Computed values

| Formula | Case | Method | Remark | ¹⁷O C_Q [MHz] | EFG asymmetry parameter η |
|---|---|---|---|---|---|
| low-density a-InGaZnO<sub>4</sub> (ρ = 5.24 g/cm³) | O atom (bonded to 2 Ga and 2 Zn; 3.08 Å from the defect) at interstitial H (charge -1; as H on metal; nearest metals In at 1.8 Å, In at 2.8 Å, Ga at 3.0 Å, Zn at 3.2 Å and In at 3.3 Å) | r²SCAN | such values missed their lab check; a learned potential made the glass; usually not the lowest form at this charge; includes a lasting rearrangement of the glass | 2.68 | 0.57 |